Calculated properties

Task: estimate the LC-ωPBE result for tetragonal Sn$_{5}$PbSiO$_{8}$ (space group P$\bar{4}$m2, tetragonal) (intermediate pair).
Answer: calculated widest DOS gap near the Fermi level E$_{F}$ 6.565 eV and calculated HOMO-LUMO gap 6.565 eV

Q: What does HSE06+D3 give for a sheet of LaHCl2 (space group R3m) (2 layers)?
A: The vertical height h between the lowest and highest atoms is 10.16 angstrom and the mean layer spacing is 6.624 angstrom.

Q: What does HSE give for the (11$\bar{2}$0) surface of rhombohedral La$_{2}$ZnPtO$_{6}$ (space group R$\bar{3}$, rhombohedral) (11.4 Å thick film)?
A: The calculated band gap is 2.21 eV.

Task: estimate the HSE result for $\mathrm{Nb_{Ir}}^{0}$ in orthorhombic Nb$_{8}$Ir (space group Fmmm, orthorhombic) (36 atoms per supercell).
Answer: density of states within about 0.4 eV of the Fermi energy 0.850 states/eV per atom

Task: estimate the r²SCAN result for $\mathrm{v_{Si}}^{0}$ (site 5 of 6) in monoclinic VMoPt$_{4}$Si$_{6}$ (space group Pm, monoclinic) (24-atom supercell, referenced to the pure elements).
Answer: energy of formation 3.06 eV

Q: What does r²SCAN give for $\mathrm{V_{Zn}}^{0}$ in rhombohedral Sc$_{4}$IrPt$_{2}$Zn (space group R$\bar{3}$m, rhombohedral) (32 atoms per supercell)?
A: The density of states within about 0.4 eV of the Fermi energy is 0.484 states/eV per atom.

Task: estimate the HSE result for a neutral Y vacancy in Ca5Y3S8 (space group R-3m) (32-atom cell).
Answer: density of states within about 0.4 eV of the Fermi energy 0.180 states/eV per atom

Q: What does r²SCAN give for a neutral C vacancy in Ta2PdC (space group R-3m) (28-atom cell)?
A: The density of states within about 0.4 eV of the Fermi energy is 0.556 states/eV per atom.